First-principles data

An As–Ga defect pair (As_Ga–Ga_As) in GaAs (charge -1, spin 1/2, about C3v symmetry, nucleus: As with 4 Ga at 2.45 to 2.46 Å, 3.93 Å from the atom with the most spin, mean of 6 alike) was studied in hybrid DFT (HSE06) (remark: this charge is never the stable one; rough, as it's sensitive to the k-mesh), where its quadrupole coupling eQVzz/h of ⁷⁵As equals 5.60 MHz and its field-gradient asymmetry η equals 0.43.